Computed values

Q: What does r2SCAN meta-GGA give for an O atom (bonded to 3 Ga and 1 Zn; to 3 Ga without the defect; 2.63 Å from the defect) at interstitial H (charge -1; as H on metal; nearest metals Ga at 1.7 Å, In at 2.3 Å, Ga at 2.5 Å, Ga at 2.6 Å and Zn at 3.1 Å) in amorphous InGaZnO4 (cooled at 270 K/ps) (remark: not checked against measurements; a learned potential made the glass; usually not the lowest form at this charge; without the cell's charged background, about 0.2 eV higher per unit of positive charge; with the core hole its sign may differ)?
A: The O 1s binding energy shift without final-state effects, relative to the O average in the defect-free film is -0.55 eV and the initial-state O 1s core-level binding energy shift relative to the same atom in the defect-free structure is -0.27 eV.